DFT results

At the optB88-vdW//rev-vdW-DF2 level, the reaction WOF4(g) + 2 NH3(g) → W(s) + N2(g) + H2O(g) + 4 HF(g) (remark: this method missed its lab check, putting depositions too far uphill) shows a reaction energy without zero-point or thermal corrections of 4.06 eV, a free energy of reaction, ΔG_r, at 200 °C and a partial pressure of 1 bar for each gas of 1.94 eV, a free energy of reaction, ΔG_r, at 300 °C and a partial pressure of 1 bar for each gas of 1.53 eV and a free energy of reaction, ΔG_r, at 400 °C and a partial pressure of 1 bar for each gas of 1.13 eV.
According to rev-vdW-DF2, the reaction 3/2 [Al(N(CH3)2)3]2(g) + Ni(CH2CHCH2)Cp(g) → NiAl(s) + Al(N(CH3)2)2Cp(g) + Al(CH2CHCH2)(N(CH3)2)2(g) + 5 CH3NCH2(g) + 5/2 H2(g) (remark: this method missed its lab check, putting depositions too far uphill) has a reaction energy without zero-point or thermal corrections of 8.23 eV, a free energy of reaction, ΔG_r, at 200 °C and a partial pressure of 1 bar for each gas of 1.66 eV, a free energy of reaction, ΔG_r, at 300 °C and a partial pressure of 1 bar for each gas of 0.49 eV and a free energy of reaction, ΔG_r, at 400 °C and a partial pressure of 1 bar for each gas of -0.68 eV.
At the optB88-vdW//rev-vdW-DF2 level, the reaction 2 Ni(EtCp)2(g) + 3 Al(CH3)3(g) → Ni2Al3(s) + 4 cyclo[C(CHCH3)CHCHCHCH](g) + 5/4 C2H4(g) + 13/2 CH4(g) (remark: this method missed its lab check, putting depositions too far uphill) shows a reaction energy without zero-point or thermal corrections of -3.06 eV, a free energy of reaction, ΔG_r, at 200 °C and a partial pressure of 1 bar for each gas of -6.79 eV, a free energy of reaction, ΔG_r, at 300 °C and a partial pressure of 1 bar for each gas of -7.52 eV and a free energy of reaction, ΔG_r, at 400 °C and a partial pressure of 1 bar for each gas of -8.23 eV.
According to r²SCAN+rVV10//rev-vdW-DF2, the reaction MoH2Cp2(g) + 16 N2H4(g) → Mo(s) + 10 HCN(g) + 22 NH3(g) (remark: this method missed its lab check, putting depositions too far uphill) has a reaction energy without zero-point or thermal corrections of -10.11 eV, a free energy of reaction, ΔG_r, at 200 °C and a partial pressure of 1 bar for each gas of -22.80 eV, a free energy of reaction, ΔG_r, at 300 °C and a partial pressure of 1 bar for each gas of -25.14 eV and a free energy of reaction, ΔG_r, at 400 °C and a partial pressure of 1 bar for each gas of -27.49 eV.
At the RPBE//rev-vdW-DF2 level, the reaction Ti(CH3CH(CH3)O)4(g) + (CH3)2NNH2(g) → TiN(s) + 3 CH3C(CH3)O(g) + CH3CH2CH3(g) + HN(CH3)2(g) + 1/2 H2(g) + H2O(g) (remark: this method missed its lab check, putting depositions too far uphill) shows a reaction energy without zero-point or thermal corrections of 0.43 eV, a free energy of reaction, ΔG_r, at 200 °C and a partial pressure of 1 bar for each gas of -3.46 eV, a free energy of reaction, ΔG_r, at 300 °C and a partial pressure of 1 bar for each gas of -4.17 eV and a free energy of reaction, ΔG_r, at 400 °C and a partial pressure of 1 bar for each gas of -4.88 eV.
According to optB88-vdW//rev-vdW-DF2, the reaction ZrCl4(g) + 13/6 [AlCl3]2(g) + 13/2 H2(g) → ZrAl3(s) + 4/3 AlCl3(g) + 13 HCl(g) (remark: this method missed its lab check, putting depositions too far uphill) has a reaction energy without zero-point or thermal corrections of 16.46 eV, a free energy of reaction, ΔG_r, at 200 °C and a partial pressure of 1 bar for each gas of 13.13 eV, a free energy of reaction, ΔG_r, at 300 °C and a partial pressure of 1 bar for each gas of 12.45 eV and a free energy of reaction, ΔG_r, at 400 °C and a partial pressure of 1 bar for each gas of 11.78 eV.
According to optB88-vdW//rev-vdW-DF2, the reaction Ni(CH2CHCH2)Cp(g) + 2 SiH3Cl(g) → NiSi(s) + CpH(g) + CH3CHCH2(g) + SiCl2(g) + 2 H2(g) (remark: this method missed its lab check, putting depositions too far uphill) has a reaction energy without zero-point or thermal corrections of -0.74 eV, a free energy of reaction, ΔG_r, at 200 °C and a partial pressure of 1 bar for each gas of -1.99 eV, a free energy of reaction, ΔG_r, at 300 °C and a partial pressure of 1 bar for each gas of -2.25 eV and a free energy of reaction, ΔG_r, at 400 °C and a partial pressure of 1 bar for each gas of -2.52 eV.
According to rev-vdW-DF2, the reaction Ti(N(CH3)2)3Cp(g) + 2 SiH2Cl2(g) → TiSi2(s) + CpH(g) + 3 CH3NCH2(g) + H2(g) + 4 HCl(g) (remark: this method missed its lab check, putting depositions too far uphill) has a reaction energy without zero-point or thermal corrections of 7.06 eV, a free energy of reaction, ΔG_r, at 200 °C and a partial pressure of 1 bar for each gas of 2.49 eV, a free energy of reaction, ΔG_r, at 300 °C and a partial pressure of 1 bar for each gas of 1.65 eV and a free energy of reaction, ΔG_r, at 400 °C and a partial pressure of 1 bar for each gas of 0.81 eV.
At the optB88-vdW//rev-vdW-DF2 level, the reaction Ir(EtCp)(chd)(g) + 1/12 CH3OH(g) → Ir(s) + 13/6 chd(g) + 1/12 CO(g) (chd: 1,3-cyclohexadiene) (remark: this method missed its lab check, putting depositions too far uphill) shows a reaction energy without zero-point or thermal corrections of 0.02 eV, a free energy of reaction, ΔG_r, at 200 °C and a partial pressure of 1 bar for each gas of -0.98 eV, a free energy of reaction, ΔG_r, at 300 °C and a partial pressure of 1 bar for each gas of -1.18 eV and a free energy of reaction, ΔG_r, at 400 °C and a partial pressure of 1 bar for each gas of -1.36 eV.
At the optB88-vdW//rev-vdW-DF2 level, the reaction Co(tmeda)Cl2(g) + 1/2 (CH3)3CNH2(g) → Co(s) + 5/6 tmeda(g) + 1/2 CH3C(CH2)NH2(g) + 7/12 C2H4(g) + 1/3 HCN(g) + 2 HCl(g) (tmeda: tetramethylethylenediamine) (remark: this method missed its lab check, putting depositions too far uphill) shows a reaction energy without zero-point or thermal corrections of 2.63 eV, a free energy of reaction, ΔG_r, at 200 °C and a partial pressure of 1 bar for each gas of 0.30 eV, a free energy of reaction, ΔG_r, at 300 °C and a partial pressure of 1 bar for each gas of -0.10 eV and a free energy of reaction, ΔG_r, at 400 °C and a partial pressure of 1 bar for each gas of -0.51 eV.
At the RPBE//rev-vdW-DF2 level, MoF6(g) + 7/2 SiH2I2(g) → MoSi2(s) + 3/2 SiF4(g) + 7 HI(g) (remark: this method missed its lab check, putting depositions too far uphill) shows a reaction energy without zero-point or thermal corrections of -2.92 eV, a free energy of reaction, ΔG_r, at 200 °C and a partial pressure of 1 bar for each gas of -5.32 eV, a free energy of reaction, ΔG_r, at 300 °C and a partial pressure of 1 bar for each gas of -5.76 eV and a free energy of reaction, ΔG_r, at 400 °C and a partial pressure of 1 bar for each gas of -6.20 eV.
At the optB88-vdW//rev-vdW-DF2 level, the reaction 5 AlH3(N(CH3)3)(g) + Ni(CH2CHCH2)2(g) → NiAl3(s) + 2 AlH2(CH2CHCH2)(g) + 5 N(CH3)3(g) + 11/2 H2(g) (remark: this method missed its lab check, putting depositions too far uphill) shows a reaction energy without zero-point or thermal corrections of -0.03 eV, a free energy of reaction, ΔG_r, at 200 °C and a partial pressure of 1 bar for each gas of -4.36 eV, a free energy of reaction, ΔG_r, at 300 °C and a partial pressure of 1 bar for each gas of -5.19 eV and a free energy of reaction, ΔG_r, at 400 °C and a partial pressure of 1 bar for each gas of -6.02 eV.
According to rev-vdW-DF2, the reaction Ti(N(CH3)2)3Cp(g) + 4 Al(CH3)3(g) + 9/2 H2(g) → Al3Ti(s) + AlCp(g) + 3 HCN(g) + 15 CH4(g) (remark: this method missed its lab check, putting depositions too far uphill) has a reaction energy without zero-point or thermal corrections of -2.66 eV, a free energy of reaction, ΔG_r, at 200 °C and a partial pressure of 1 bar for each gas of -7.62 eV, a free energy of reaction, ΔG_r, at 300 °C and a partial pressure of 1 bar for each gas of -8.69 eV and a free energy of reaction, ΔG_r, at 400 °C and a partial pressure of 1 bar for each gas of -9.71 eV.
According to r²SCAN+rVV10//rev-vdW-DF2, the reaction Co(iPr-amd)2(g) → Co(s) + 15/2 C(s) + 2 N2(g) + 17/2 CH4(g) (iPr-amd: N,N'-diisopropylacetamidinate) (remark: this method missed its lab check, putting depositions too far uphill) has a reaction energy without zero-point or thermal corrections of -3.90 eV, a free energy of reaction, ΔG_r, at 200 °C and a partial pressure of 1 bar for each gas of -10.94 eV, a free energy of reaction, ΔG_r, at 300 °C and a partial pressure of 1 bar for each gas of -12.23 eV and a free energy of reaction, ΔG_r, at 400 °C and a partial pressure of 1 bar for each gas of -13.49 eV.
At the rev-vdW-DF2 level, the reaction Cu(hfac)(cod)(g) + 11/6 [AlH(CH3)2]3(g) → CuAl2(s) + AlH2(hfac)(g) + 5/2 Al(CH3)3(g) + cod(g) + 7/2 CH4(g) (cod: 1,5-cyclooctadiene, hfac: hexafluoroacetylacetonate) (remark: this method missed its lab check, putting depositions too far uphill) shows a reaction energy without zero-point or thermal corrections of -1.53 eV, a free energy of reaction, ΔG_r, at 200 °C and a partial pressure of 1 bar for each gas of -4.80 eV, a free energy of reaction, ΔG_r, at 300 °C and a partial pressure of 1 bar for each gas of -5.47 eV and a free energy of reaction, ΔG_r, at 400 °C and a partial pressure of 1 bar for each gas of -6.13 eV.
At the rev-vdW-DF2 level, the reaction Ru(CH2CHCHCH2)(PhEt)(g) → Ru(s) + cyclo[C(CHCH2)CHCHCHCHCH](g) + 2 C2H4(g) (PhEt: ethylbenzene) (remark: this method missed its lab check, putting depositions too far uphill) shows a reaction energy without zero-point or thermal corrections of 0.53 eV, a free energy of reaction, ΔG_r, at 200 °C and a partial pressure of 1 bar for each gas of -1.29 eV, a free energy of reaction, ΔG_r, at 300 °C and a partial pressure of 1 bar for each gas of -1.64 eV and a free energy of reaction, ΔG_r, at 400 °C and a partial pressure of 1 bar for each gas of -1.99 eV.
According to optB88-vdW//rev-vdW-DF2, the reaction Mo5Si3(s) + Mo(CO)6(g) → 3 SiO2(s) + 6 MoC(s) (remark: this method missed its lab check, putting depositions too far uphill) has a reaction energy without zero-point or thermal corrections of -16.90 eV, a free energy of reaction, ΔG_r, at 200 °C and a partial pressure of 1 bar for each gas of -14.82 eV, a free energy of reaction, ΔG_r, at 300 °C and a partial pressure of 1 bar for each gas of -14.37 eV and a free energy of reaction, ΔG_r, at 400 °C and a partial pressure of 1 bar for each gas of -13.93 eV.
At the optB88-vdW//rev-vdW-DF2 level, the reaction Zr(N(CH3)2)4(g) + 2 SiH4(g) → ZrSi2(s) + 4 CH3NCH2(g) + 6 H2(g) (remark: this method missed its lab check, putting depositions too far uphill) shows a reaction energy without zero-point or thermal corrections of 4.55 eV, a free energy of reaction, ΔG_r, at 200 °C and a partial pressure of 1 bar for each gas of -0.45 eV, a free energy of reaction, ΔG_r, at 300 °C and a partial pressure of 1 bar for each gas of -1.32 eV and a free energy of reaction, ΔG_r, at 400 °C and a partial pressure of 1 bar for each gas of -2.22 eV.
According to RPBE//rev-vdW-DF2, the reaction 1/2 [Cu(iPr-amd)]2(g) + 1/2 Al(C2H5)3(g) → Cu(s) + 1/2 Al(iPr-amd)(C2H5)2(g) + 1/2 HiPr-amd(g) + 1/2 C2H4(g) (HiPr-amd: N,N'-diisopropylacetamidine, iPr-amd: N,N'-diisopropylacetamidinate) (remark: this method missed its lab check, putting depositions too far uphill) has a reaction energy without zero-point or thermal corrections of -0.96 eV, a free energy of reaction, ΔG_r, at 200 °C and a partial pressure of 1 bar for each gas of -1.38 eV, a free energy of reaction, ΔG_r, at 300 °C and a partial pressure of 1 bar for each gas of -1.47 eV and a free energy of reaction, ΔG_r, at 400 °C and a partial pressure of 1 bar for each gas of -1.55 eV.
At the r²SCAN+rVV10//rev-vdW-DF2 level, the reaction NiCl2(g) + SiH(CH3)3(g) → Ni(s) + SiCl(CH3)3(g) + HCl(g) (remark: this method missed its lab check, putting depositions too far uphill) shows a reaction energy without zero-point or thermal corrections of -2.15 eV, a free energy of reaction, ΔG_r, at 200 °C and a partial pressure of 1 bar for each gas of -1.94 eV, a free energy of reaction, ΔG_r, at 300 °C and a partial pressure of 1 bar for each gas of -1.90 eV and a free energy of reaction, ΔG_r, at 400 °C and a partial pressure of 1 bar for each gas of -1.86 eV.
According to optB88-vdW//rev-vdW-DF2, the reaction Ru(acac)2(CO)2(g) + 11/6 SiH3Cl(g) → RuSi(s) + 1/6 SiHCl3(g) + 2 CH3CHO(g) + 4/3 CH3CCH(g) + 2/3 SiCl2(g) + 4 CO(g) + 3 H2(g) (acac: acetylacetonate) (remark: this method missed its lab check, putting depositions too far uphill) has a reaction energy without zero-point or thermal corrections of 7.79 eV, a free energy of reaction, ΔG_r, at 200 °C and a partial pressure of 1 bar for each gas of 0.99 eV, a free energy of reaction, ΔG_r, at 300 °C and a partial pressure of 1 bar for each gas of -0.26 eV and a free energy of reaction, ΔG_r, at 400 °C and a partial pressure of 1 bar for each gas of -1.51 eV.
According to RPBE//rev-vdW-DF2, the reaction 3 MoF5(g) + 6 SiH3CH3(g) → Mo3Si(s) + 5 SiF3CH3(g) + 9 H2(g) + CH3(g) (remark: this method missed its lab check, putting depositions too far uphill) has a reaction energy without zero-point or thermal corrections of -15.68 eV, a free energy of reaction, ΔG_r, at 200 °C and a partial pressure of 1 bar for each gas of -18.28 eV, a free energy of reaction, ΔG_r, at 300 °C and a partial pressure of 1 bar for each gas of -18.76 eV and a free energy of reaction, ΔG_r, at 400 °C and a partial pressure of 1 bar for each gas of -19.26 eV.
At the rev-vdW-DF2 level, the reaction IrCp(CO)2(g) + 15/7 AlH(CH3)2(g) → IrAl(s) + 8/7 AlCp(g) + 2 CO(g) + 25/7 CH4(g) (remark: this method missed its lab check, putting depositions too far uphill) shows a reaction energy without zero-point or thermal corrections of -2.84 eV, a free energy of reaction, ΔG_r, at 200 °C and a partial pressure of 1 bar for each gas of -4.34 eV, a free energy of reaction, ΔG_r, at 300 °C and a partial pressure of 1 bar for each gas of -4.67 eV and a free energy of reaction, ΔG_r, at 400 °C and a partial pressure of 1 bar for each gas of -4.98 eV.
According to optB88-vdW//rev-vdW-DF2, the reaction Co(iPr-amd)2(g) + 4 SiH3Cl(g) → CoSi2(s) + 2 CH3CH(CH3)NCCH2(g) + 2 SiCl2(g) + 2 CH3CN(g) + C2H4(g) + 9 H2(g) (iPr-amd: N,N'-diisopropylacetamidinate) (remark: this method missed its lab check, putting depositions too far uphill) has a reaction energy without zero-point or thermal corrections of 7.36 eV, a free energy of reaction, ΔG_r, at 200 °C and a partial pressure of 1 bar for each gas of -1.43 eV, a free energy of reaction, ΔG_r, at 300 °C and a partial pressure of 1 bar for each gas of -2.98 eV and a free energy of reaction, ΔG_r, at 400 °C and a partial pressure of 1 bar for each gas of -4.55 eV.
At the r²SCAN+rVV10//rev-vdW-DF2 level, the reaction 2 MoOCl4(g) + 4 H2(g) + 4/3 NH3(g) → Mo2N(s) + 1/6 N2(g) + 8 HCl(g) + 2 H2O(g) (remark: this method missed its lab check, putting depositions too far uphill) shows a reaction energy without zero-point or thermal corrections of 1.59 eV, a free energy of reaction, ΔG_r, at 200 °C and a partial pressure of 1 bar for each gas of -0.47 eV, a free energy of reaction, ΔG_r, at 300 °C and a partial pressure of 1 bar for each gas of -0.90 eV and a free energy of reaction, ΔG_r, at 400 °C and a partial pressure of 1 bar for each gas of -1.31 eV.
According to RPBE//rev-vdW-DF2, the reaction 5 MoF6(g) + 13 SiH3CH3(g) → Mo5Si3(s) + 10 SiF3CH3(g) + 18 H2(g) + 3 CH4(g) (remark: this method missed its lab check, putting depositions too far uphill) has a reaction energy without zero-point or thermal corrections of -35.34 eV, a free energy of reaction, ΔG_r, at 200 °C and a partial pressure of 1 bar for each gas of -42.06 eV, a free energy of reaction, ΔG_r, at 300 °C and a partial pressure of 1 bar for each gas of -43.38 eV and a free energy of reaction, ΔG_r, at 400 °C and a partial pressure of 1 bar for each gas of -44.74 eV.
At the r²SCAN+rVV10//rev-vdW-DF2 level, the reaction Hf(N(CH3)2)4(g) + SiH3Cl(g) → HfSi(s) + 4 CH3NCH2(g) + 3 H2(g) + HCl(g) (remark: this method missed its lab check, putting depositions too far uphill) shows a reaction energy without zero-point or thermal corrections of 6.20 eV, a free energy of reaction, ΔG_r, at 200 °C and a partial pressure of 1 bar for each gas of 1.68 eV, a free energy of reaction, ΔG_r, at 300 °C and a partial pressure of 1 bar for each gas of 0.88 eV and a free energy of reaction, ΔG_r, at 400 °C and a partial pressure of 1 bar for each gas of 0.08 eV.
At the optB88-vdW//rev-vdW-DF2 level, the reaction Sc(Me-amd)Cp2(g) + 3/2 SiCl4(g) → ScSi(s) + 1/2 SiCl2(g) + 7 C2H2(g) + N2(g) + 5 HCl(g) (Me-amd: N,N'-dimethylacetamidinate) (remark: this method missed its lab check, putting depositions too far uphill) shows a reaction energy without zero-point or thermal corrections of 23.33 eV, a free energy of reaction, ΔG_r, at 200 °C and a partial pressure of 1 bar for each gas of 13.90 eV, a free energy of reaction, ΔG_r, at 300 °C and a partial pressure of 1 bar for each gas of 12.20 eV and a free energy of reaction, ΔG_r, at 400 °C and a partial pressure of 1 bar for each gas of 10.49 eV.
At the rev-vdW-DF2 level, the reaction Ni(tmeda)Cl2(g) → Ni(s) + 5/2 C(s) + N2(g) + 7/2 CH4(g) + 2 HCl(g) (tmeda: tetramethylethylenediamine) (remark: this method missed its lab check, putting depositions too far uphill) shows a reaction energy without zero-point or thermal corrections of -0.95 eV, a free energy of reaction, ΔG_r, at 200 °C and a partial pressure of 1 bar for each gas of -5.45 eV, a free energy of reaction, ΔG_r, at 300 °C and a partial pressure of 1 bar for each gas of -6.25 eV and a free energy of reaction, ΔG_r, at 400 °C and a partial pressure of 1 bar for each gas of -7.05 eV.
According to rev-vdW-DF2, the reaction 7/6 [Al(N(CH3)2)3]2(g) + TiI4(g) → TiAl(s) + 4/3 AlI3(g) + 7/2 HN(CH3)2(g) + 7/2 CH3NCH2(g) (remark: this method missed its lab check, putting depositions too far uphill) has a reaction energy without zero-point or thermal corrections of 8.14 eV, a free energy of reaction, ΔG_r, at 200 °C and a partial pressure of 1 bar for each gas of 2.68 eV, a free energy of reaction, ΔG_r, at 300 °C and a partial pressure of 1 bar for each gas of 1.63 eV and a free energy of reaction, ΔG_r, at 400 °C and a partial pressure of 1 bar for each gas of 0.59 eV.
According to r²SCAN+rVV10//rev-vdW-DF2, the reaction Ni(EtCp)2(g) + 2 SiH4(g) → NiSi2(s) + 2 cyclo[C(CHCH3)CHCHCHCH](g) + 5 H2(g) (remark: this method missed its lab check, putting depositions too far uphill) has a reaction energy without zero-point or thermal corrections of 0.63 eV, a free energy of reaction, ΔG_r, at 200 °C and a partial pressure of 1 bar for each gas of -2.10 eV, a free energy of reaction, ΔG_r, at 300 °C and a partial pressure of 1 bar for each gas of -2.58 eV and a free energy of reaction, ΔG_r, at 400 °C and a partial pressure of 1 bar for each gas of -3.08 eV.
At the optB88-vdW//rev-vdW-DF2 level, the reaction 22 TiSi(s) + Ti(C6H6)2(g) → 11 TiSi2(s) + 12 TiC(s) + 6 H2(g) (remark: this method missed its lab check, putting depositions too far uphill) shows a reaction energy without zero-point or thermal corrections of -7.10 eV, a free energy of reaction, ΔG_r, at 200 °C and a partial pressure of 1 bar for each gas of -11.39 eV, a free energy of reaction, ΔG_r, at 300 °C and a partial pressure of 1 bar for each gas of -11.97 eV and a free energy of reaction, ΔG_r, at 400 °C and a partial pressure of 1 bar for each gas of -12.55 eV.